Calculated properties

compound	theory	remark	result
gas-phase protolysis Pt(MeCp)(CH3)F2 + HF → Pt(MeCp)F3 + CH4	PBE0-D3(BJ)//ωB97X-D3(BJ)	the same calculation in ωB97M-V missed its lab check on transition metals' reaction enthalpies	enthalpy of reaction at 298 K 55.5 kJ/mol
the gas-phase protolysis Ni(CH2CHCH2)Cp + (CH3)3CNH2 → Ni((CH3)3CNH)Cp + CH3CHCH2	PBE0-D3(BJ)//ωB97X-D3(BJ)	the same calculation in ωB97M-V missed its lab check on transition metals' reaction enthalpies	enthalpy of reaction at 298 K 36.7 kJ/mol
gas-phase formation of Rh(CH3CH2O)(CO)4 and H2 from RhH(CO)4 and CH3CH2OH by protonolysis	PBE0-D3(BJ)//ωB97X-D3(BJ)	the same calculation in ωB97M-V missed its lab check on transition metals' reaction enthalpies	enthalpy of reaction at 298 K 108.4 kJ/mol
metathesis reaction Sn(C2H5)Cl3 + Zn(C2H5)2 → Sn(C2H5)2Cl2 + Zn(C2H5)Cl in the gas phase	CCSD(T)//ωB97X-D3(BJ)	not checked against measurements	enthalpy of reaction at 298 K -80.9 kJ/mol
the gas-phase ligand exchange NbI5 + SiCl4 → NbClI4 + SiCl3I	r2SCAN-D4//ωB97X-D3(BJ)	not checked against measurements	enthalpy of reaction at 298 K 8.0 kJ/mol
gas-phase H2S activation by MoCl4 through oxidative addition to yield MoH(SH)Cl4	ωB97M-V//ωB97X-D3(BJ)	this method missed its lab check on transition metals' reaction enthalpies; a species has a lower, rearranged form; the bond is only partly broken in the product	enthalpy of reaction at 298 K 135.4 kJ/mol; free enthalpy of reaction ΔrG at 100 °C and 1 bar 191.8 kJ/mol; free enthalpy of reaction ΔrG at 200 °C and 1 bar 206.4 kJ/mol; free enthalpy of reaction ΔrG at 300 °C and 1 bar 220.8 kJ/mol; free enthalpy of reaction ΔrG at 400 °C and 1 bar 234.9 kJ/mol
gas-phase ligand exchange Mo(N(CH3)2)4 + AlCl3 → Mo(N(CH3)2)3Cl + Al(N(CH3)2)Cl2	r2SCAN-D4//ωB97X-D3(BJ)	not checked against measurements	enthalpy of reaction at 298 K -13.9 kJ/mol
gas-phase oxidative addition Mo(EtCp)2 + H2 → MoH2(EtCp)2	PBE0-D3(BJ)//ωB97X-D3(BJ)	the same calculation in ωB97M-V missed its lab check on transition metals' reaction enthalpies	enthalpy of reaction at 298 K -112.7 kJ/mol